According to HSE06 on r2SCAN geometries, a Ga atom (bonded to 4 O; 3.33 Å from the defect) at an O vacancy holding one H (charge +1; as H on metal; the missing O was bonded to 1 In, 2 Ga and 1 Zn; nearest metals Ga at 1.8 Å, Zn at 2.1 Å, Ga at 2.3 Å, In at 2.4 Å and Ga at 3.5 Å) in amorphous In-Ga-Zn oxide (In:Ga:Zn = 1:4:1) (remark: such values missed their lab check; a learned potential made the glass) has a ⁷¹Ga QCC (C_Q) of 14.8 MHz.
According to LAK on r2SCAN geometries, a Ga atom (bonded to 4 O at 1.84 to 1.90 Å) in amorphous form of Ga₂O₃ (defect-free, quenched sample 6) (remark: such values missed their lab check; a learned potential made the glass) has a ⁷¹Ga QCC (C_Q) of -18.7 MHz.
At the LAK on r2SCAN geometries level, a Ga atom (bonded to 4 O; 3.74 Å from the defect) at an O vacancy (charge 0; the missing O was bonded to 2 Ga and 1 Zn; nearest metals Ga at 1.5 Å, Ga at 1.6 Å, Zn at 3.3 Å, Ga at 3.3 Å and Ga at 3.5 Å) in amorphous oxide of Ga and Zn in the atomic ratio 2:1 (remark: such values missed their lab check; a learned potential made the glass) shows a ⁷¹Ga QCC (C_Q) of -12.3 MHz.
At the HSE06 on r2SCAN geometries level, a Ga atom (bonded to 4 O; 3.16 Å from the defect) at interstitial H (charge -1; as a hydroxyl; nearest metals In at 2.5 Å, Ga at 2.6 Å, Ga at 2.6 Å, In at 3.0 Å and Ga at 3.2 Å) in amorphous oxide of In and Ga in the atomic ratio 1:5 (remark: such values missed their lab check; a learned potential made the glass; metals trap two of the electrons, and in HSE06 such forms are almost never as stable as charge +1) shows a ⁷¹Ga QCC (C_Q) of 25.5 MHz.
According to HSE06 on r2SCAN geometries, a Ga atom (with a share of the trapped electrons; neighbours O at 1.84, 1.91 and 1.97 Å; nearest metal Ga at 2.48 Å; 2.69 Å from the defect) at interstitial H (charge -1; as a hydroxyl; nearest metals Ga at 2.4 Å, Ga at 2.5 Å, Ga at 2.5 Å, Ga at 2.7 Å and Ga at 2.9 Å) in amorphous oxide of Ga and Zn in the atomic ratio 5:1 (remark: such values missed their lab check; a learned potential made the glass; metals trap two of the electrons; includes a lasting rearrangement of the glass) has a ⁷¹Ga QCC (C_Q) of -22.9 MHz and a quadrupolar asymmetry of 0.30.
According to LAK on r2SCAN geometries, a Ga atom (bonded to 4 O at 1.83 to 2.05 Å) in amorphous Ga-Zn oxide (Ga:Zn = 1:2) (defect-free, quenched sample 7) (remark: such values missed their lab check; a learned potential made the glass) has a ⁷¹Ga QCC (C_Q) of 27.4 MHz.
According to LAK on r2SCAN geometries, a Ga atom (bonded to 5 O; 3.60 Å from the defect) at interstitial H (charge -1; as a hydroxyl; nearest metals Ga at 2.4 Å, In at 2.7 Å, Ga at 2.8 Å, Ga at 3.1 Å and Ga at 3.2 Å) in amorphous oxide of In and Ga in the atomic ratio 1:2 (remark: such values missed their lab check; a learned potential made the glass; metals trap two of the electrons, and in HSE06 such forms are almost never as stable as charge +1; includes a lasting rearrangement of the glass) has a ⁷¹Ga QCC (C_Q) of 6.5 MHz.
According to LAK on r2SCAN geometries, a Ga atom (bonded to 4 O at 1.81 to 1.87 Å) in amorphous oxide of Ga and Zn in the atomic ratio 1:1 (defect-free, quenched sample 6) (remark: such values missed their lab check; a learned potential made the glass) has a ⁷¹Ga QCC (C_Q) of 13.4 MHz.